First-principles data

At the PBEsol on r2SCAN geometries level, Cu<sub>Ta</sub> in N3 Ta4 (I4/mmm, no. 139) (vacancy-ordered rock-salt structure, lowest-energy inequivalent site) (remark: not checked against measurements) shows a solution energy (against bulk Cu and bulk Ta) of 2.03 eV.